Calculated properties

Within rev-vdW-DF2, Al3B5N8 in Pmm2 is found to have a calculated electronic band gap of 2.72 eV.